r²SCAN run on Sc4Rh2CoZn in R-3m, Ti substituting for Sc (next to 1 Co, 4 Rh, 6 Sc and 3 Zn), 1 in 16 finished: substitution energy = 0.36 eV
HISS run on Fe3Co4, (001) film, about 10 Å thick ({100} on the underlying cubic axes), with Ni for the outermost Co (remark: doubtful: the cells may be in different spin or electronic states, so their differences needn't come from the stated change) finished: workfunction = 3.62 eV
GGA-PBEsol run on (001)-oriented rock-salt InSe surface in Fm-3m, film 14.5 angstroms in thickness finished: γ_surf = 0.27 J/m^2
MS-PBEl run on orthorhombic FeSi2, tantalum incorporated on the iron sublattice (site 2 of 2), sublattice concentration 1/16 finished: total magnetization of the cell = 0.999 μ_B, highest spin moment of any atom = 0.409 μ_B
r2SCAN+SOC run on CrB-type ScSi in Cmcm, bismuth incorporated on the scandium sublattice, 7.14% Bi-doped finished: density of states within about 0.4 eV of the Fermi energy = 0.485 states/eV per atom
vdW-DF3-opt1 run on TiSbSe4, 2D sheet finished: workfunction = 5.70 eV
PBEsol+DMFT run on Hf6PtBi in Pm-3, palladium incorporated on the platinum sublattice, sublattice concentration 1/4 finished: max. long-lived d moment (PM state) = 0.002 μ_B, maximum short-time (τ = 0) d-shell moment = 0.850 μ_B
PET-OMat-S (machine-learned potential) run on Ca2IrPt3Si4 in C222, titanium incorporated on the calcium sublattice, sublattice concentration 1/6 finished: substitution energy = 1.38 eV